First-principles data

r2SCAN run on Zn substituting for Si at the Σ11 (113)[1-10] symmetric tilt grain boundary in fluorite CoSi2, most stable site, one solute atom per 0.94 nm² finished: shortest Zn–Co interatomic distance involving the solute = 2.46 angstrom, shortest Zn–Si interatomic distance involving the solute = 2.50 angstrom, site volume of the Zn solute from Voronoi tessellation = 14.7 Å³